Calculated properties

We ran r2SCAN+rVV10 on the reaction SiH4(g) → SiH3* + H* (dissociative adsorption) at two top atoms that face each other across a trough (bare Si and bare Si) on otherwise H-covered Si(110) (1.25 nm² cell) and found that its d_Si-Si (new bond, final state) is 2.36 angstrom and its product-state bond length of the newly formed H–Si bond is 1.49 angstrom.